Computed values

crystal & space group & system & theory & remark & result \\
\hline
Cd$_{2}$SPo & I$\bar{4}$2d, No. 122 & point defect Bi$_{Po}$, 1 out of 8 & r2SCANh & - & net spin moment of the cell 1 μB; largest spin moment on one atom 0.201 μB \\
BaCu$_{2}$GeS$_{4}$ & P3$_{1}$21, No. 152 & point defect v$_{Cu}$ (q = 0), supercell of 24 atoms & rev-vdW-DF2 & doubtful & net spin moment of the cell 0.276 μB; largest spin moment on one atom 0.044 μB \\
Rb$_{2}$AgCrCl$_{6}$ & R$\bar{3}$, No. 148 & point defect Br$_{Cl}$, 1 out of 18 & r2SCAN+rVV10 & - & net spin moment of the cell 9 μB; largest spin moment on one atom 2.858 μB \\
wadsleyite-type Zn$_{2}$SiO$_{4}$ & - & point defect In$_{Si}$, 1 out of 4 & GGA-PBEsol & doubtful & net spin moment of the cell 0.500 μB; largest spin moment on one atom 0.091 μB \\
Ca$_{2}$Al$_{2}$O$_{5}$ & Ima2, No. 46 & point defect Ag$_{Al}$ (4-fold site), 1 out of 8 & r²SCAN & doubtful & net spin moment of the cell 0.134 μB; largest spin moment on one atom 0.023 μB \\
ordered Mg$_{0.5}$Zn$_{0.5}$Se$_{0.5}$Te$_{0.5}$ & R3m, No. 160 & point defect Bi$_{Se}$, 1 out of 16 & r2SCAN+D3(BJ)-ATM & - & net spin moment of the cell 1 μB; largest spin moment on one atom 0.270 μB \\
monoclinic InVO$_{4}$ & C2/m, No. 12 & point defect Au$_{In}$ (site 1 of 2), 1 out of 4 & r²SCAN & - & net spin moment of the cell 2 μB; largest spin moment on one atom 0.908 μB \\
Sr3VSi2O8 & P-3m1 & neutral Si vacancy, 42-atom cell & BEEF-vdW & - & net spin moment of the cell 4.999 μB; largest spin moment on one atom 1.532 μB \\
Cr$_{5}$BSi$_{3}$ & P6$_{3}$/mcm, No. 193 & point defect Ti$_{Cr}$ (8-fold site), 1 out of 20 & r²SCAN & doubtful & net spin moment of the cell 18.78 μB \\
Ga$_{2}$Al$_{2}$NP$_{3}$ & P3m1, No. 156 & point defect N$_{Al}$ (q = 0) (next to 4 P), supercell of 32 atoms & SOGGA11-X & doubtful & net spin moment of the cell 0.500 μB; largest spin moment on one atom 0.062 μB \\
Fe4Ir7Ni & P-3m1 & Ru substituting for Fe (site 1 of 2), 6.25% Ru & GGA-PBEsol & doubtful: differences from other cells or methods may come from unequal k-meshes, smearings or other settings & net spin moment of the cell 33.44 μB \\
Cd$_{2}$GeAs$_{4}$ & Pnma, No. 62 & point defect Mo$_{Cd}$, 1 out of 8 & SCAN+rVV10 & - & net spin moment of the cell 1.999 μB; largest spin moment on one atom 1.633 μB \\